Computed values

Crystal & Space group & System & Theory & Remark & E_surf [J m⁻²] \\
\hline
cubic Hf2RuRh(110) surface & Fm-3m, No. 225 & film 4.6 angstroms in thickness & BEEF-vdW & doubtful: it includes the strain energy of another functional's geometry & 1.83 \\
Pt3Au2Cu4 & C2/m & (100) surface, 8.0 Å film & HSE12s+SOC & doubtful: it includes the strain energy of another functional's geometry & 1.59 \\
tetragonal Hf4TaN4(101) surface & I4/m, No. 87 & film 11.4 angstroms in thickness & DFT (PBEsol) & - & 2.67 \\
tetragonal CaTi2Ir2(100) surface & I4/mmm, No. 139 & film 6.3 angstroms in thickness & DFT (PBEsol) & - & 1.81 \\
monoclinic BaHfWN4(100) surface & P21/m, No. 11 & film 10.8 angstroms in thickness & HSE06 hybrid DFT & - & 0.98 \\
LaNi2Zn5 & Immm & (010) surface, 10.8 Å film & mBEEF & doubtful: it includes the strain energy of another functional's geometry & 1.12 \\
tetragonal MgHfZrPd(110) surface & P4mm, No. 99 & film 6.9 angstroms in thickness & HSE06 hybrid DFT & doubtful: it includes the strain energy of another functional's geometry & 1.66 \\
tetragonal Cu2PSe4(101) surface & I-42m, No. 121 & film 14.5 angstroms in thickness & SevenNet-l3i5 (machine-learned potential) & - & 0.11 \\
monoclinic CaSn2Se3(010) surface & C2/m, No. 12 & film 12.7 angstroms in thickness & r²SCAN+rVV10 & - & 0.54 \\
tetragonal CaNi4Si2(101) surface & I4/mcm, No. 140 & film 10.1 angstroms in thickness & r2SCAN meta-GGA & doubtful: the cells may differ in a second way, such as a distortion that only some of them made, so their differences needn't come from the stated change & 1.72 \\
monoclinic Ta4MoVC6(110) surface & C2/m, No. 12 & film 8.8 angstroms in thickness & HSE06 hybrid DFT & doubtful: it includes the strain energy of another functional's geometry & 2.39 \\
Hf3Ni2Zn9 & Immm & (001) surface, 10.9 Å film & DFT (PBEsol) & - & 1.59 \\